rev-vdW-DF2 gives an ordered monolayer of the aminosilane C6H17NSi (O-H* + R-SiMe2(NMe2) → O-SiMe2R* + HNMe2, R = ethyl) on hydroxylated α-cristobalite SiO2(101) with 4.9 OH/nm² as single silanols (2.45 molecules per nm², 2 per cell) (remark: this kind of calculation missed its lab check; such changes were mostly too negative) a coating-induced work function change Δφ from the vacuum level shift under flat-band conditions of -0.82 eV.

rev-vdW-DF2 predicts that an ordered monolayer of the sulfonic acid C12H26O3S (R-SO3H → RSO3* + ½ H2, R = dodecyl) on clean Ru(0001) (3.17 molecules per nm², 1 per cell) (remark: this kind of calculation missed its lab check; such changes were mostly too negative) has a WF shift vs. uncoated substrate of -2.48 eV.